Computed values

Formula & Symmetry & Functional & Result \\
\hline
Ba2Mg2Sb2O & P63/mmc & r2SCAN+rVV10 & NN Mg–O separation 1.96 Å; NN Ba–O separation 2.76 Å; NN Mg–Sb separation 2.87 Å; NN Ba–Sb separation 3.55 Å \\
AuSnIrSe$_{3}$ & #63 & r2SCAN & NN Ir–Se separation 2.51 Å; NN Au–Se separation 2.55 Å; NN Sn–Se separation 2.75 Å \\
RhPdB & Fdd2 & r2SCAN & NN Rh–B separation 2.09 Å; NN Pd–B separation 2.21 Å \\
Ni3PtGa2 & Cmmm & r2SCAN & NN Ni–Ga separation 2.52 Å; minimum Ni–Ni interatomic distance 2.53 Å; NN Ni–Pt separation 2.58 Å \\
EuAuCd & #62 & r2SCAN & NN Au–Cd separation 2.88 Å; NN Eu–Au separation 3.17 Å \\
Cs₂Cr₂USe₆ & C2/m & r2SCAN+rVV10 & NN Cr–Se separation 2.58 Å; NN U–Se separation 2.80 Å; NN Cs–Se separation 3.50 Å \\
HfNbAl$_{6}$ & #123 & r2SCAN & minimum Al–Al interatomic distance 2.74 Å; NN Hf–Al separation 2.74 Å; NN Nb–Al separation 2.74 Å \\
AgVS2 & C2/m & r2SCAN & NN V–S separation 2.33 Å; NN Ag–S separation 2.42 Å \\
CsVF$_{4}$ & #13 & r2SCAN+U & NN V–F separation 1.88 Å; NN Cs–F separation 3.04 Å \\
MgSn$_{5}$Te$_{6}$ & #12 & r2SCAN+rVV10 & NN Mg–Te separation 3.02 Å; NN Sn–Te separation 3.12 Å \\
Cs$_{2}$BaTa$_{2}$O$_{7}$ & #139 & r2SCAN & NN Ta–O separation 1.84 Å; NN Ba–O separation 2.84 Å; NN Cs–O separation 2.94 Å \\
Mg$_{5}$NiPt$_{4}$ & #123 & r2SCAN & NN Mg–Ni separation 2.64 Å; NN Mg–Pt separation 2.71 Å \\
CsC$_{2}$N$_{7}$O$_{6}$ & #2 & r2SCAN & NN N–O separation 1.21 Å; minimum N–N interatomic distance 1.32 Å; NN C–N separation 1.34 Å; minimum C–C interatomic distance 1.46 Å; NN Cs–N separation 3.18 Å \\
Fe$_{2}$PdSe$_{4}$ & #12 & r2SCAN & NN Fe–Se separation 2.43 Å; NN Pd–Se separation 2.58 Å \\
SrMg$_{4}$Ag & #51 & r2SCAN & NN Mg–Ag separation 2.71 Å; NN Sr–Ag separation 3.21 Å \\
HfFeRuAl & #216 & r2SCAN & NN Fe–Al separation 2.68 Å; NN Hf–Fe separation 2.68 Å; NN Ru–Al separation 2.68 Å \\
HfNiZn11 & C2/m & r2SCAN & NN Ni–Zn separation 2.47 Å; minimum Zn–Zn interatomic distance 2.49 Å; NN Hf–Zn separation 2.99 Å \\
Cs4AgAu3 & Pmm2 & r2SCAN & NN Ag–Au separation 2.85 Å; minimum Au–Au interatomic distance 2.93 Å; NN Cs–Ag separation 3.59 Å; NN Cs–Au separation 3.59 Å \\
Y$_{4}$S$_{3}$ & #12 & r2SCAN & NN Y–S separation 2.71 Å \\
KHgScCl$_{6}$ & #163 & r2SCAN+rVV10 & NN Sc–Cl separation 2.50 Å; NN Hg–Cl separation 2.67 Å; NN K–Cl separation 3.08 Å \\
Fe$_{2}$CoRhN & #123 & r2SCAN & NN Co–N separation 1.85 Å; NN Fe–N separation 1.94 Å; NN Fe–Rh separation 2.68 Å \\
Cu$_{3}$MgCo$_{4}$O$_{12}$ & #204 & r2SCAN+U & NN Cu–O separation 1.83 Å; NN Co–O separation 1.88 Å; NN Mg–O separation 2.47 Å \\
Ca$_{2}$Pt$_{2}$ZnSn$_{3}$ & #8 & r2SCAN & NN Pt–Zn separation 2.67 Å; NN Pt–Sn separation 2.71 Å; NN Ca–Pt separation 2.98 Å \\
KMgNpTe$_{3}$ & #11 & r2SCAN+rVV10 & NN Mg–Te separation 2.73 Å; NN Np–Te separation 3.13 Å; NN K–Te separation 3.51 Å \\